compound; space group; system; functional; result
Ti2VNi12Al; P-6m2; -; r2SCAN; "shear modulus 108 GPa; modulus of elasticity 277 GPa"
monoclinic Ga2Sr3N4; C2/c; start: r²SCAN; G0W0@r2SCAN; "smallest direct energy gap from single-shot GW with r²SCAN orbitals and eigenvalues 2.99 eV; difference between the direct and fundamental band gaps (G0W0 from r2SCAN) 0.00 eV"
monoclinic AlCdAgTe3; Cm; neutral Ag monovacancy (VAg), Ag-rich; r2SCAN+rVV10; defect formation energy 0.3 eV
hexagonal HfBaSi3O9; P-6c2; neutral O monovacancy (VO); r2SCAN; M_tot(with vacancy) − M_tot(pristine) 0.00 Bohr magnetons
Ag16Hg7Ge8NbS32; P1; -; r2SCAN; "mass per unit volume 5.40 g/cc; energy relative to the most stable decomposition products 39 meV per atom; crystal binding energy relative to isolated atoms 3.13 eV/atom"
monoclinic Hf6ZnN3; P2_1/m; -; r2SCAN; mean atomic volume 15 Å^3/atom
CoCu; R-3m; -; r2SCAN; B0 181 GPa
orthorhombic Al4Rh2Sc5; Pbam; -; r2SCAN; mean atomic volume 19 Å^3/atom